Simulation summary

Compound; Symmetry; System; Method; Remark; Result
MgO; -; Na substituting for Mg (Na(Mg)), defect charge of -1; HSE06; -; onsite force constant Φii of the sodium atom along any direction 9.7 eV/Å²
(Sr, Si)-codoped w-GaN with Sr on 8.33% and Si on 8.33% of cation sites; -; zero stress, one Ga₄₀Sr₄Si₄N₄₈ special quasirandom structure (SQS); HSE06; not checked against measurements; kt^2 1.9 %
H loss from cyclo[CH₂CH₂CH₂CH₂CH]* to the surface, giving cyclo[CH₂CH₂CH₂CHCH]* + H*, on Ru(0001); -; -; rev-vdW-DF2; this method missed its lab check; activation energy (Ea) relative to the adsorbed reactant state 0.09 eV
F occupying the oxygen site in amorphous 5:1:6 In-Ga-Zn oxide; -; at an O site with original bond lengths of 1.90 and 1.93 Å (Zn–O) and 2.09 Å (In–O), EF at the CBM, relative to ½F₂ and ½O₂; r2SCAN; "a learned potential made the glass; not checked against measurements; one site in one model; includes a lasting rearrangement of the glass"; formation energy in charge state +1 -1.66 eV
clean Pt(111); -; MoF6 adsorbed, simulation cell cross-section 1.07 nm²; RPBE//r2SCAN+rVV10; "not checked against measurements; a structure isn't fully relaxed; its electronic state is in doubt"; molecular adsorption energy (negative if bound) 0.33 eV
isolated Be⁰–Ba⁰ atom pair; -; most stable electronic state found, E = 0 for the dissociated atoms; scalar-relativistic MP2; not checked against measurements; "interatomic potential at 0.4 Å 911.7 eV; interatomic potential at 0.45 Å 682.5 eV; interatomic potential at 0.6 Å 309.2 eV; interatomic potential at 0.7 Å 192.6 eV; interatomic potential at 0.8 Å 126.4 eV; interatomic potential at 0.9 Å 86.52 eV"
SiN adsorbed on Si-terminated NbSi2(10-12); -; -; r2SCAN+rVV10//rev-vdW-DF2; the same calculation in rev-vdW-DF2 missed its lab check; formation energy E_f with respect to gaseous NH₃, SiH₄ and H₂ -0.94 eV
HF adsorbed on Si(100)-(2×1), with one NH2 and one H on each dimer, and every NH2 on the same side of the row; -; coverage 0.85 per nm², intact; RPBE-D3//r2SCAN+rVV10; not checked against measurements; Ead (negative values indicate attraction to the surface) -0.70 eV
CH₃CH₂CH₃(a) → CH₃CHCH₃(a) + H(a) on the Si-terminated (111) face of TiSi₂, Strukturbericht C54; -; -; harmonic transition-state theory on optB88-vdW//rev-vdW-DF2; the same calculation in rev-vdW-DF2 missed its lab check on barriers; "log10 of the forward rate constant in s⁻¹ at 200 °C -3.4; log10 of the forward rate constant in s⁻¹ at 300 °C -0.8; log10 of the forward rate constant in s⁻¹ at 400 °C 1.0; base-10 logarithm of the per-site reverse rate constant in s⁻¹ at 300 °C and unit coverages 1.6; log₁₀ of the surface reaction probability per collision from the gas phase at 300 °C -12.8"
Al₃V; I4/mmm; vanadium atoms randomly occupying aluminum lattice sites, D022 structure, 6.2 per 100 lattice sites, or 8% of the Al sites, begun with parallel moments, atoms at rest, averaged over directions; r2SCAN + Kubo-Greenwood on PBEsol geometries; "not checked against measurements; unreliable and perhaps mostly an artifact, as the method gives even the perfect crystal a sizable resistivity; the host has few or slow carriers, so it may be off severalfold; some moments ended antiparallel, which may not be the lowest order; this functional tends to overestimate metals' moments"; "spin-resolved residual resistivity for spin aligned with the starting magnetization 730 μΩ·cm; spin-down residual resistivity (spin antiparallel to the initial moments) 910 μΩ·cm"
near-interfacial O_i defect in an a-HfO₂/a-InGaZn₄O₇ stack; -; layer: amorphous HfO₂, distance from interface 1: 4.3 Å, bonded atoms: 2 Hf + 1 O (charge +2), 3 Hf (charge -2); HISS; "one site in one model; not converged with the cell's size; the same calculation in HSE06 missed its lab check"; "ε(+2/+1) − E_VBM, a-InGaZn₄O₇ 1.19 eV; ε(+1/0) − E_VBM, a-InGaZn₄O₇ 1.65 eV"
amorphous mixed oxide of indium, gallium and zinc in the atomic proportions 4:1:1; -; "In atom (bonded to 6 O; 2.67 Å from the defect) at interstitial H (charge -1; as a hydroxyl; nearest metals In at 2.5 Å, Zn at 2.6 Å, In at 2.7 Å, In at 2.7 Å and In at 3.0 Å)"; r2SCAN; "such values missed their lab check, which had only other elements; a learned potential made the glass; it may ionize in a larger cell; metals trap two of the electrons, and in HSE06 such forms are almost never as stable as charge +1"; "¹¹⁵In quadrupole coupling C_Q (eQV_zz/h) 136 MHz; EFG tensor asymmetry 0.86"
gaseous TaCl5(AsH3); -; name: (arsine)pentachlorotantalum; B2GP-PLYP-D3(BJ)//ωB97X-D3(BJ); "not checked against measurements; DFT may falsely share the charge between the ion's pieces"; IE_ad (cation made up of loosely associated fragments) 9.35 eV
quartz (SiO₂); P3₂21; O vacancy (V(O)), charge +1, spin 1/2, about C1 symmetry, nucleus: O with 2 Si at 1.61 Å, 4.2 Å from the atom with the most spin, mean of 2 alike; r2SCAN on HSE06 geometries; this charge is never the stable one; "quadrupolar coupling constant χ of oxygen-17 -5.13 MHz; local spin population from Voronoi analysis 0.002 electrons"
surface reaction SiH₄_ads → SiH₃_ads + H_ads on Mo(110) with 10.7 × 10¹⁴ cm⁻² of preadsorbed O; -; cell cross-section 1.12 nm^2; RPBE//rev-vdW-DF2; "the layer rearranges into a lower form than its reference; the layer rearranges into a higher form than its reference, and a lower one may exist; an adsorbed state may be short-lived; the layer has a lower arrangement that the search missed"; reverse barrier height, Eb,rev, from products at infinite separation on the surface 1.47 eV
a-InGaO (In:Ga = 1:2); -; "Ga atom (neighbours O at 1.81, 1.81 and 1.83 Å; nearest metal Ga at 2.76 Å; 2.3 Å from the defect) at an O vacancy (charge +1; the missing O was bonded to 4 Ga; nearest metals Ga at 1.9 Å, Ga at 2.3 Å, Ga at 2.3 Å, Ga at 2.4 Å and Ga at 3.2 Å)"; LAK on r2SCAN geometries; "a learned potential made the glass; this form is never the stable one in HSE06"; "s-like net spin within the atom's PAW radius 0.005 electrons; np↑ − np↓ within the atomic PAW sphere 0.033 electrons; l = 2 spin population in the atom's PAW augmentation sphere 0.022 electrons"
isolated Al⁰–As⁰ atom pair; -; most stable electronic state found, E = 0 for the dissociated atoms; scalar-relativistic r2SCAN; not checked against measurements; "interatomic potential at 1.1 Å 45.40 eV; interatomic potential at 1.2 Å 30.39 eV; interatomic potential at 1.3 Å 20.11 eV; interatomic potential at 1.4 Å 12.88 eV; interatomic potential at 1.5 Å 7.787 eV; interatomic potential at 1.6 Å 4.244 eV"
CH₃NCCH₂ adsorbed on Al₃Sc(111) exposing both Al and Sc atoms; -; -; detailed balance with unit sticking on optB88-vdW//rev-vdW-DF2; the same calculation in rev-vdW-DF2 missed its lab check on binding energies; "lg(k_des/s⁻¹) at T = 200 °C -8.3; lg(k_des/s⁻¹) at T = 300 °C -3.6; lg(k_des/s⁻¹) at T = 400 °C -0.4"
amorphous Si₃N₄ bearing 4.3 NH₂ groups and 4.3 NH groups per square nanometer; -; "F atom (bonded to B; one of 3 alike) of intact adsorbed BF3, adsorbed at a surface density of 0.86 × 10¹⁴ per cm²"; PBEsol ΔSCF on r2SCAN+rVV10 geometries; "not checked against measurements; one small patch, and a learned potential made the glass; the surface is metastable, as it has a lower form"; chemical shift ΔEb of the fluorine 1s binding energy relative to fluorine bonded to boron in BF₃ vapour -4.71 eV
Si0.5Ge0.5(100)-(2×1), with one H on each dimer atom, then modified (H replaced by F: 6.5 per nm²); -; recoil ejection of SiF3 from the surface, SiF₃ recoiling as a unit along the outward normal, bound to the surface by 1 Si–Ge bond, its Si initially 0.98 Å below the uppermost atom, 1.22 nm² supercell at 0 K; r2SCAN; -; "pre-recoil Si–Ge bond distance between the kicked species and the surface 2.37 Å; mean Si-F bond length within the group (before the kick) 1.58 Å; summed Bader atomic charges of the moiety before the momentum kick 0.04 e"
Mg in place of one Si atom 3.0 Å below the Co/Si-terminated CoSi(100) surface; -; -; rev-vdW-DF2; this method missed its lab check on pure metals; solute segregation energy (zero at the corresponding site 4.4 Å deep, negative where this site is more stable) 0.01 eV
InGaZnO₄ in the amorphous phase; -; "In atom (bonded to 5 O; 2.33 Å from the defect) at an O vacancy (charge +2; the missing O was bonded to 2 In, 1 Ga and 1 Zn; nearest metals In at 2.3 Å, In at 2.3 Å, Zn at 2.5 Å, Ga at 2.9 Å and Ga at 3.2 Å)"; LAK on r2SCAN geometries; "such values missed their lab check, which had only other elements; a learned potential made the glass"; ¹¹⁵In quadrupole coupling C_Q (eQV_zz/h) 91 MHz
indium cluster (n = 4) on a bare AlN(101̄0) substrate; -; minimum-energy configuration found, non-reacted with the surface; r2SCAN+rVV10; this method missed its lab check; "cluster binding energy per atom vs. separated adatoms on the surface (positive = bound) 0.37 eV; detachment energy of one atom to an isolated adatom 0.65 eV; cluster binding energy per atom with respect to atoms in vacuum (> 0 if bound) 2.56 eV; E_2 + E_2 − EN (adsorbed clusters, N the total number of atoms) 1.13 eV"
Al₃Li; Pm3̄m; Al self-interstitial (Alᵢ); r2SCAN; "this method missed its lab check on diffusion in compounds; its lowest form is Al on Li's site plus Li interstitial"; "diffusion energy barrier 0.13 eV; activation energy for diffusion (formation + migration), stoichiometric crystal at 300 °C 2.49 eV; diffusion barrier with the lowest metastable state along the pathway as the energy zero 0.02 eV"